Computed values

When a single phosphorus impurity atom in FeB-type HfSi is calculated with DFT (r2SCAN) (remark: it replaces Si; with a chemical potential of -0.93 eV for the replaced atom), the enthalpy of solution from the pure element is -1.16 eV.
We ran DFT (r2SCAN) on a single antimony impurity atom in orthorhombic Pt1 Si1 Zr1 in Pnma (remark: it replaces Si; with a chemical potential of -1.29 eV for the replaced atom) and found that its enthalpy of solution from the pure element is 0.31 eV.
When an interstitial hydrogen atom (H_i) in trigonal Ac1 O6 Tm1 W1 in P312 is calculated with r2SCAN with HSE06 band edges (remark: 4f levels left out), the (+1/0) level relative to the valence band maximum is 3.58 eV and the donor ionization energy (+1/0) is 1.10 eV.
We ran r2SCAN with HSE06 band edges on a nitrogen dopant on a sulfur site (N_S) in hexagonal Al1 La3 S7 Zn1 in P6_3 (site 2b at 1/3 2/3 0.78) and found that its 300 K emission peak width (FWHM) for capture of a CBM electron by the 0 charge state is 0.52 eV.
We ran DFT (r2SCAN) on a (112)-oriented tetragonal Mg5 S4 Se1 surface in I4/mmm (terminated by half a plane of MgSe, with MgS beneath) and found that its mean tensile surface stress (τ11 + τ22)/2 is 1.0 N/m.
When an aluminum dopant on a tin site (Al_Sn) in triclinic Hf3 O12 Sn1 Sr4 in P-1 is calculated with r2SCAN with HSE06 band edges (remark: further charges may be stable), the acceptor ionization energy (0/-1) is 1.08 eV and the (0/-1) level's depth below the conduction band minimum is 4.85 eV.
We ran DFT (r2SCAN) on the (110) surface of SrMg11Ag in C2/m (ending in Mg over Mg3Ag) and found that its workfunction is 3.72 eV.
When a titanium vacancy (V_Ti) in geikielite (MgTiO3) in R-3 (in the growth that favours it most) is calculated with r2SCAN with HSE06 band edges, the ΔEf(q = -3) with the Fermi energy at the VBM is 13.26 eV and the ΔEf(q = -4) with the Fermi energy at the VBM is 16.00 eV.